Computed values

Task: estimate the LDA result for a (001) film of Sc2GaSn3 (about 8 Å thick (on the ordered crystal's own axes), with Al for the outermost Sn) (remark: doubtful).
Answer: near-Fermi-level density of states (DOS, window half-width ≈ 0.2 eV) 1.223 states/eV per atom

Q: What does r2SCAN+D3(BJ) give for a two-dimensional structure of Nb2TiSe6 (niobium titanium selenide) (space group C2/m) (2 layers thick)?
A: The near-Fermi-level density of states (DOS, window half-width ≈ 0.2 eV) is 0.564 states/eV per atom.

Task: estimate the LDA result for the (001) surface plane of Ni2GaP (nickel gallium phosphide) (space group P21/c) (t_film = 7.8 Å).
Answer: near-Fermi-level density of states (DOS, window half-width ≈ 0.2 eV) 0.550 states/eV per atom

Task: estimate the r2SCAN+rVV10 result for RhNiZn2 (space group Fm-3m).
Answer: near-Fermi-level density of states (DOS, window half-width ≈ 0.2 eV) 0.351 states/eV per atom and Fermi-surface average of v_F 5.507 10⁵ m/s

Q: What does HSE give for the (001) surface plane of Hf4NbN4 (hafnium niobium nitride) (space group I4/m) (t_film = 9.1 Å)?
A: The near-Fermi-level density of states (DOS, window half-width ≈ 0.2 eV) is 0.279 states/eV per atom.

Q: What does HSE give for FeRh5Ga4 (space group P4/mmm)?
A: The near-Fermi-level density of states (DOS, window half-width ≈ 0.2 eV) is 0.260 states/eV per atom, the spin polarization near the Fermi level is -17.64 % and the max. atomic spin moment m_s is 3.701 μ_B.

Task: estimate the HSE result for the (110) surface of Hf4PdCu (space group P4/mmm) (11.2 Å film).
Answer: near-Fermi-level density of states (DOS, window half-width ≈ 0.2 eV) 0.531 states/eV per atom

Q: What does mTASK give for the (001) surface plane of Sr-Pd-Bi compound SrPd5Bi2 (space group Immm) (t_film = 11.5 Å)?
A: The near-Fermi-level density of states (DOS, window half-width ≈ 0.2 eV) is 0.591 states/eV per atom.

Task: estimate the GGA-PBEsol result for the (11-20) surface of Mo2GaB (space group P63/mmc) (4.6 Å film) (remark: doubtful: the cell isn't fully relaxed).
Answer: near-Fermi-level density of states (DOS, window half-width ≈ 0.2 eV) 0.846 states/eV per atom

Task: estimate the r²SCAN result for the (11-20) surface plane of ordered Zr0.5Ti0.5As (space group P63mc) (t_film = 9.2 Å).
Answer: near-Fermi-level density of states (DOS, window half-width ≈ 0.2 eV) 0.624 states/eV per atom

Q: What does GGA-PBEsol give for the Ce-Pd-Pb compound Ce2Pd2Pb (space group P4/mbm)?
A: The near-Fermi-level density of states (DOS, window half-width ≈ 0.2 eV) is 2.462 states/eV per atom.

Q: What does r²SCAN give for the (010) surface plane of TiV2C2 (titanium vanadium carbide) (space group Immm) (t_film = 8.0 Å)?
A: The near-Fermi-level density of states (DOS, window half-width ≈ 0.2 eV) is 0.533 states/eV per atom.

Q: What does HSE give for a thin film exposing the (10-10) face of Cu-Al compound Cu2Al (around 11 Å thick, {211} surface in the parent cubic setting)?
A: The near-Fermi-level density of states (DOS, window half-width ≈ 0.2 eV) is 0.269 states/eV per atom.

Task: estimate the GGA-PBEsol result for rock-salt InAs (space group Fm-3m).
Answer: near-Fermi-level density of states (DOS, window half-width ≈ 0.2 eV) 0.558 states/eV per atom and Fermi-surface average of v_F 8.608 10⁵ m/s

Task: estimate the LDA result for a thin film exposing the (001) face of CaPtH4 (calcium platinum hydride) (approximately 10 Å thick, indexed in the ordered unit cell, with Br on the outermost H sites).
Answer: near-Fermi-level density of states (DOS, window half-width ≈ 0.2 eV) 0.214 states/eV per atom

Q: What does SCAN+rVV10 give for the (101) surface of Sc2HfRu3 (space group P4/mmm) (12.1 Å film)?
A: The near-Fermi-level density of states (DOS, window half-width ≈ 0.2 eV) is 0.598 states/eV per atom.

Task: estimate the r²SCAN result for the (110) surface plane of Ru3B (ruthenium boride) (space group Cmcm) (t_film = 10.6 Å).
Answer: near-Fermi-level density of states (DOS, window half-width ≈ 0.2 eV) 0.885 states/eV per atom

Task: estimate the HSE result for the (10-10) surface plane of La2Cu3Si (lanthanum copper silicide) (space group P63/mmc) (t_film = 9.5 Å).
Answer: near-Fermi-level density of states (DOS, window half-width ≈ 0.2 eV) 0.503 states/eV per atom

Task: estimate the HSE result for the (10-10) surface of Mg2Ir3Sb (space group P-3m1) (15.3 Å film).
Answer: near-Fermi-level density of states (DOS, window half-width ≈ 0.2 eV) 0.291 states/eV per atom

Q: What does HSE give for the Zr-Ru-Ni-In compound ZrRuNiIn (space group F-43m)?
A: The near-Fermi-level density of states (DOS, window half-width ≈ 0.2 eV) is 0.608 states/eV per atom and the Fermi-surface average of v_F is 4.473 10⁵ m/s.

Q: What does HSE give for the (11-20) surface plane of SnNb4C2P (space group P-6m2) (t_film = 8.1 Å)?
A: The near-Fermi-level density of states (DOS, window half-width ≈ 0.2 eV) is 0.451 states/eV per atom.

Task: estimate the GGA-PBEsol result for the (100) surface plane of VPd2NiGe2 (vanadium palladium nickel germanide) (space group P21/m) (t_film = 6.2 Å).
Answer: near-Fermi-level density of states (DOS, window half-width ≈ 0.2 eV) 0.810 states/eV per atom

Q: What does vdW-DF-cx give for the (11-20) surface plane of Rh-Pt compound RhPt3 (space group R-3m) (t_film = 4.1 Å)?
A: The near-Fermi-level density of states (DOS, window half-width ≈ 0.2 eV) is 2.517 states/eV per atom.

Task: estimate the HSEsol result for the (100) surface plane of LaSnO (lanthanum tin oxide) (space group P4/nmm) (t_film = 8.1 Å).
Answer: near-Fermi-level density of states (DOS, window half-width ≈ 0.2 eV) 0.188 states/eV per atom